RhCp(C2H4)2/O₂ thermal ALD process for Rh on Rh(211), doses: 10 Pa for 2 s then 100 Pa for 10 s, with 5 s purges
functional: a mean-field microkinetic model on RPBE//rev-vdW-DF2 (worse than guessing on published processes)
remark: this model missed its lab check; every site acts as a step edge in the model; the precursor already loosens a ligand as it lands; the model has no sink for the precursor's carbon, so any that stays limits growth; saturation is unsure, as dense layers rebuild the surface; self-limited growth
net growth per cycle (GPC) of Rh at 200 °C: 0.22 atoms/nm²
net growth per cycle (GPC) of Rh at 300 °C: 1.1 atoms/nm²

thermal ALD of RhSi on Si-terminated MnP-type RhSi(011) (axes b < a < c) from Rh(C2H4)2Cp, then SiH4, then H2, doses: 10 Pa for 2 s then 100 Pa for 10 s then 100 Pa for 10 s, with 5 s purges
functional: a mean-field microkinetic model on optB88-vdW//rev-vdW-DF2 (worse than guessing on published processes)
remark: this model missed its lab check; the model has no sink for the precursor's carbon, so any that stays limits growth; self-limited growth, with solid SiC favoured
net growth per cycle (GPC) of Rh at 300 °C: 1.8 atoms/nm²
net growth per cycle (GPC) of Si at 300 °C: 2.3 atoms/nm²